Formula	Symmetry	Case	Method	Result
monoclinic In4Se3S2	C2/m, No. 12	-	PBEsol	N(E) within ~0.4 eV of EF 0.244 states/eV per atom
rhombohedral Al4NiPtRu2(11-20) slab	R-3m, No. 166	8.4 Å slab	r2SCAN+rVV10	γ_surf 2.3 J/m²